Calculated properties

We ran transition-state theory on r2SCAN+rVV10 with PBEsol's prefactor on a single Mo adatom on the Mo/Cu(111) surface alloy with 25% Mo in the top layer (remark: not checked against measurements; functionals disagree on its spin; the added element's arrangement is assumed) and found that its rate constant k_hop(25 °C) per path, easiest direction is 35000 s⁻¹, its rate constant k_hop(100 °C) per path, easiest direction is 1.5e+06 s⁻¹, its rate constant k_hop(250 °C) per path, easiest direction is 1.1e+08 s⁻¹ and its rate constant k_hop(400 °C) per path, easiest direction is 1.2e+09 s⁻¹.

When the aqueous cleavage of the Al-N bond of AlCl2(H2O)-NHAl(OH)2(H2O) (a cluster model of AlN) by acid hydrolysis with H3O⁺ (3 further explicit waters, etchant at 1 mol/L, hydrolysis) is calculated with LC-ωPBE-D3(BJ)/SMD//B3LYP-D4 (remark: this method missed its lab check; the metal has fewer neighbors than in many solids, so may react far more easily than its film; the metal may hold too few waters; ωB97M-V's barriers on metals are below measured ones; forms with a further bridge, which can be much lower, were left out), the Δ‡G at 25 °C (greatest increase from the reactants or any preceding local minimum) is 48.8 kJ mol⁻¹ and the log10 of the Eyring rate constant per bond (s⁻¹) at 25 °C and 1 M etchant is 4.2.

We ran r2SCAN+rVV10 on a shorted capacitor of polar (Pca21) Hf0.5Zr0.5O2 (001) on Ti-ended TiN(111) and under Ta-ended TaN(111) (8 cation planes thick, ordered alloy, rock-salt TiN and rock-salt TaN strained to fit the film, abrupt single-domain model, polarization counted from cubic fluorite, polarized toward the top interface, at the interface that the polarization points away from) (remark: not checked against measurements) and found that its areal density of O(film)–Ti(electrode) contacts is 22.7 per nm², its closest O(film)···Ti(electrode) contact is 2.07 Å, its ⟨d⟩ of O(film)–Ti(electrode) contacts is 2.15 Å, its areal density of Zr(film)–Ti(electrode) contacts is 13.9 per nm², its closest Zr(film)···Ti(electrode) contact is 2.94 Å and its ⟨d⟩ of Zr(film)–Ti(electrode) contacts is 3.49 Å.

We ran RPBE + transition-state theory with a kT/h prefactor on a non-defective Al–O bond near the interface of amorphous Al2O3 on the SnO(001) surface (1.5 Å into the amorphous Al2O3 from interface 1, total charge 0, reaction: Al-O + H2 → Al-H + H-O) (remark: one path at one site in one model; not checked against measurements) and found that its log10(kf/s⁻¹) with zero-point energy correction at 125 °C is 7.8, its log10(kf/s⁻¹) with zero-point energy correction at 400 °C is 10.1, its base-10 logarithm of the reverse rate constant (s⁻¹) including zero-point energy at 125 °C is 8.0 and its base-10 logarithm of the reverse rate constant (s⁻¹) including zero-point energy at 400 °C is 10.2.

We ran r2SCAN on HSE06 geometries on Sc on Mg's site next to Sc on Mg's site in MgO (Fm-3m) (charge +1, spin 1/2, about D2h symmetry, nucleus: O with 4 Mg at 2.06 to 2.16 Å and 2 Sc at 2.15 to 2.16 Å, 2.15 Å from the atom with the most spin, mean of 2 alike) and found that its N↑ − N↓ in the atom's Voronoi cell is 0.048 electrons.

When the reaction Al(EtCp)(CH3)* → Al(CH3)* + (EtCp)* on Al-terminated NiAl(100) is calculated with RPBE//rev-vdW-DF2 (remark: this method puts whole depositions too far uphill; an adsorbate's ring lies on the surface, and has nearly left its metal), the reaction energy with each species adsorbed separately is -1.51 eV.

We ran HSE06 on the Si–Al complex (Si_N–Al_Si) in β-silicon nitride (N site in a shell of 3 Si, mean radius 1.73 Å, charge states +3 and +2 with net moments of 1 μB and 0 μB respectively, the +2 state being metastable) (remark: one charge is never the lowest (negative U); such values missed their lab check) and found that its Franck–Condon relaxation energy in charge state +3 after a vertical transition from charge state +2 is 1.12 eV, its dimensionless Huang–Rhys coupling constant S for the defect relaxing in charge state +3 from its charge +2 geometry is 19, its effective vibrational energy ħΩ of the charge +3 state along the +3/+2 configuration coordinate is 51 meV, its Franck–Condon relaxation energy in charge state +2 after a vertical transition from charge state +3 is 1.27 eV, its dimensionless Huang–Rhys coupling constant S for the defect relaxing in charge state +2 from its charge +3 geometry is 25 and its effective vibrational energy ħΩ of the charge +2 state along the +3/+2 configuration coordinate is 45 meV.

When the etch step (*O)3Si(OH) + HCl(g) → (*O)3SiCl + H2O(g) (HCl replacing OH) on a-SiO2 (1.4 free OH nm⁻²) (surface Si with pre-reaction bonds to O of 1.62, 1.64, 1.64 and 1.66 Å, of which the 1.62 Å one breaks, lateral cell area 1.45 nm²) is calculated with RPBE//r2SCAN+rVV10 (remark: r2SCAN+rVV10 missed its lab check on barriers; one patch of a glass that a learned potential made; one site of one small amorphous model; other bonds change too; the surface is metastable, as it has a lower form), the energy barrier from the adsorbed reactants to the transition state is 1.06 eV and the overall energy barrier (largest increase from any state to a subsequent one, including desorption) is 1.20 eV.

When an O vacancy with added NH near the a-ZrO2/a-Al2O3 interface (d_int = 0.1 Å (in a-Al2O3, from interface #1)) is calculated with r2SCAN (remark: one site in one model; a metastable level in HSE06; the same calculation in HSE06 missed its lab check), the +2/+1 CTL referenced to the VBM of amorphous ZrO2 is 1.43 eV and the +1/0 CTL referenced to the VBM of amorphous ZrO2 is 0.23 eV.

We ran r2SCAN on an O atom (bonded to 3 Ga; to 2 Ga without the defect; 3.34 Å from the defect) at an O vacancy (charge +2; the missing O was bonded to 3 Ga; nearest metals Ga at 2.0 Å, Ga at 2.2 Å, Ga at 2.6 Å, Ga at 3.1 Å and Ga at 3.4 Å) in glassy Ga2O3 (remark: such values missed their lab check; a learned potential made the glass) and found that its ¹⁷O quadrupolar coupling constant C_Q is 4.75 MHz and its quadrupolar asymmetry is 0.51.

When zinc in place of an zirconium atom in amorphous Zr41Si11N48 (site average) is calculated with r2SCAN (remark: not checked against measurements; a learned potential made the glass; some hops don't start from their lowest state; some hops differ from the host atom's; only 2 sites gave a value; sites were chosen for an easy hop of the host's atom), the attractive interaction energy with a neighbouring Zr vacancy (negative if repulsive) is -0.70 eV.

When an O atom (bonded to 2 In and 1 Ga; 3.32 Å from the defect) at interstitial H (charge -1; as H on metal; nearest metals In at 1.9 Å, In at 2.1 Å, Ga at 2.8 Å, In at 3.0 Å and Ga at 3.0 Å) in amorphous mixed oxide of indium, gallium and zinc in the atomic proportions 1:4:1 is calculated with r2SCAN (remark: such values missed their lab check; a learned potential made the glass; usually not the lowest form at this charge), the ¹⁷O quadrupolar coupling constant C_Q is 5.77 MHz and the quadrupolar asymmetry is 0.26.

We ran r2SCAN on (0001) cleavage through a layer of substitutional Pd on Ru sites in ruthenium (P63/mmc) (Pd areal density 3.95 nm⁻², i.e. 1 per 4 in-plane primitive cells, uncharged cell, interlayer spacing 2.13 Å at the cut) and found that its unrelaxed separation energy at an opening displacement of 2.2 Å is 4.867 J m⁻² and its unrelaxed W_sep at large separation is 5.310 J m⁻².

When the Y–P complex (Y_Hf–P_Si) in hafnium silicate (I41/amd) (charge state -1, total spin 1/2, approximate point group C1) is calculated with HSE06 (remark: this charge is never the stable one), the total spin population on the Hf atoms is 0.03 electrons, the total spin population on the O atoms is 0.47 electrons, the total spin population on the P atoms is 0.48 electrons, the total spin population on the Si atoms is 0.01 electrons and the total spin population on the Y atoms is 0.00 electrons.

When an O atom (bonded to 2 Ga and 1 Zn; 3.14 Å from the defect) at an O vacancy with one H 2.0 Å away (charge -1; as H on metal; the missing O was bonded to 2 Ga and 2 Zn; the metals nearest to the vacant site are Ga at 1.5 Å, Zn at 1.6 Å, Ga at 2.0 Å, Zn at 2.7 Å and Zn at 2.8 Å) in amorphous Ga-Zn-O with Ga:Zn = 2:1 is calculated with r2SCAN (remark: such values missed their lab check; a learned potential made the glass; metals trap two of the electrons), the ¹⁷O quadrupolar coupling constant C_Q is 3.53 MHz and the quadrupolar asymmetry is 0.74.

When the reaction Si-N + HCl → Si-Cl + H-N of one molecule with one Si-N bond in Si52N56H16 supercell representing Si-rich amorphous SiN:H with 13 at% H (at one 1.73 Å bond picked as typical, with the attacked Si bonded to 1 H, 2 N and 1 Si, and the leaving N to 3 Si at angles of 108° and 127° to the bond) is calculated with PBE0-D3(BJ) on r2SCAN+rVV10 geometries (remark: the glass is a bond-switching model), the calculated supercell bandgap at the Γ point prior to insertion of the molecule is 3.99 eV and the calculated Γ-point band gap of the supercell in the pre-reaction complex is 3.97 eV.